Computed values

B2 O6 Sn1 V1 (space group No. 148), -0.8% uniaxial strain along [0001] | DFT-PBEsol | volume per atom 10.7 A^3/atom
Fe3 Ga1 N1 (space group No. 63), +1% biaxial strain in the (001) plane | DFT-r2SCAN | theoretical VBM–CBM gap 0.00 eV
LaYO3 (space group R-3), at 3 GPa | DFT-HSE06 | volume per atom 15.6 A^3/atom
Ag1 I3 (space group No. 166) | MS0 | theoretical VBM–CBM gap 0.43 eV
Zn2Ta3O8 (space group C2/m) | DFT (LDA) | theoretical VBM–CBM gap 0.00 eV
In1 S1 Sc2 (space group No. 166) | MGGAC | electronic DOS in a window of about ±0.2 eV centered on the Fermi energy 0.469 states/eV per atom | average Fermi velocity 4.466 10⁵ m/s
Co7Ni2 (space group P-31m) | DFT-HSE06 | formation energy -0.17 eV atom⁻¹
Cr1 I6 Mg1 Rb1 (space group No. 149) | SCAN | magnetization M 0.33 μ_B/atom